PBEsol run on platinum ditelluride (PtTe₂) [P3̄m1, no. 164] finished: unit cell dimension a = 4.043 angstrom, unit-cell parameter c = 5.144 angstrom; vs lab value: a = 4.01, c = 5.2 Å (CdI2 type (C6))
PBEsol run on CSi₂ [Imma, no. 74] finished: formation energy = 0.37 eV atom⁻¹
PBE+D3(BJ) run on W4S7Te [P3m1], Sc substituting for W (site 4 of 4), 1 in 12 finished: unit cell dimension a = 3.232 angstrom, unit-cell parameter c = 24.43 angstrom, average nearest-neighbor distance at the 6-coordinate dopant site = 2.517 angstrom, per-atom volume change ΔV/V_0 = 1.464 %
PBEsol run on WGeSi [C2/m, no. 12] finished: minimum interatomic distance = 2.591 angstrom
PBE run on WMo2, (001) film, about 13 Å thick ({110} on the underlying cubic axes) finished: near-Fermi-level density of states (DOS, window half-width ≈ 0.2 eV) = 0.774 states/eV per atom
LDA run on NbScSrBaO₆ [P4/nmm, no. 129] (remark: doubtful: it includes the strain energy of another functional's geometry) finished: mixing enthalpy with respect to P4/mmm Ba₂ScNbO₆ and P4/mmm Sr₂ScNbO₆ = 3.073 meV per atom
PBE+D3(BJ) run on MoVS2Se2 [P3m1] finished: unit cell dimension a = 3.219 angstrom, unit-cell parameter c = 12.11 angstrom
HSE06@PBE run on InB5N6 [Cm], C substituting for N (site 4 of 4), 5.56% C (remark: doubtful) finished: computed largest gap near E_F = 1.423 eV
PBEsol run on rock-salt AgBr [Fm-3m], S substituting for Br, 1 in 16 finished: energy of substitution = 0.97 eV
r2SCAN run on Ni₃Te₂ (100) surface [P2₁/m, no. 11], 12.2 Å slab finished: surface energy = 0.29 J/m²
PBE run on fluorite-type PtAl2 [Fm-3m], Pb substituting for Al, 1 in 16 finished: energy of substitution = 1.90 eV
PBE0@PBE run on ordered GaTe₀.₅Se₀.₅ [P3m1, no. 156], 2D slab, number of layers: 1 (remark: doubtful) finished: electron affinity (EA) = 3.59 eV